{"formula": "cubic TaN", "sg": "Fm-3m, #225", "case": "freestanding (110) thin film (t = 1.09 nm), number of atomic layers N = 7", "xc": "RPBE on rescaled r²SCAN geometries", "remark": "not checked against measurements", "energy ΔE above the bulk crystalline phase (T = 0 K) [eV/atom]": 0.189, "excess energy normalized by the nominal surface area at 0 K [J m⁻²]": 1.53}